Calculations on TiHf₃P₄ (space group P3m1) with MACE-MPA-0 (machine-learned potential) (remark: without LO-TO splitting) yield a highest zone-center phonon of 351 cm⁻¹. With r2SCAN meta-GGA, we obtain for KRbSb₂S₄ (space group C2) (under biaxial strain of +1.6% in the (001) plane) a volume of 32.4 Å³ per atom. Calculations on VRbCl₆ (space group F-43m) with MS2 yield a computed smallest direct gap of 1.239 eV. Calculations on GaB₂P₃ (space group P3m1) with HISS yield a bulk modulus of 139 GPa. In the lab, unstrained BN (3-coordinated, P63/mmc) shows a refractive index of 1.952 (at 589 nm, mean over crystal directions). In the lab, unstrained BN (hexagonal, P63/mmc) shows an exciton binding energy of 130 meV. Calculations on h-boron nitride (space group P6₃/mmc) (strained +1.2% in shear between [11-20] and [0001]) with G0W0+BSE yield a binding energy of the lowest direct exciton of 0.845 eV, an energy of the lowest bright exciton of 5.728 eV and a refractive index at 589 nm with excitons of 2.103. Calculations on Al₃Zn₃Sb₂AsSe₃ (space group Cm) with r2SCAN+D3(BJ)-ATM yield a volume of 24.7 Å³ per atom. In the lab, PbSe (Fm-3m) shows a formation enthalpy of -98.5 kJ/mol (298.15 K). Calculations on PbSe (lead selenide) (space group I4/mmm) with rVV10 yield a formation energy of -0.58 eV per atom. Calculations on SrCu2Ge (space group R-3m) (on the lattice of SrCu2Sn) with GGA-PBEsol yield a density of states within about 0.2 eV of the Fermi level of 0.276 states/eV per atom, a mean Fermi velocity of 6.702 10⁵ m/s, a Drude plasma energy (mean over directions) of 4.135 eV, a Drude plasma energy (in the basal plane) of 4.661 eV, a Drude plasma energy (along c) of 2.800 eV and a resistivity times mean free path, ρλ (mean over directions) of 21.52 10⁻¹⁶ Ω m². With r2SCAN+SOC, we obtain for Ca2La4Pd3Pt3 (space group I4/mmm) (remark: doubtful: it includes the strain energy of another functional's geometry) a formation energy of -0.91 eV per atom. Calculations on Ta₂O₅ (tantalum pentoxide) (space group Cmmm) (under biaxial strain of +0.8% in the (010) plane) with r2SCAN meta-GGA yield a longest distance from Ta to its first shell of neighbours of 2.193 Å and a strain normal to the (010) plane of -0.479 %. Calculations on Tl₂AgKO₂ (space group Cm) with MACE-MPA-0 (machine-learned potential) yield a formation energy of -0.69 eV per atom. Calculations on TaGaSCl4 (space group C2) with HSE06 hybrid DFT yield a computed band gap of 2.88 eV. Calculations on SrGaAlTe4 (space group P4/nbm) with WC yield a formation energy of -0.78 eV per atom. Calculations on Al₃BP₃As (space group Pmm2) with DFT-LDA yield a volume of 18.1 Å³ per atom. Calculations on W₄NbSc (space group F-43m) (at the lattice parameters of ScZrW₄) with GGA-PBEsol yield a density of states within about 0.2 eV of the Fermi level of 0.402 states/eV per atom, a Drude plasma energy (mean over directions) of 4.343 eV and a resistivity times mean free path, ρλ (mean over directions) of 17.03 10⁻¹⁶ Ω m². Calculations on AlGaP₂ (space group P2/m) with PET-OMAD-S (machine-learned potential) yield a volume of 20.6 Å³ per atom.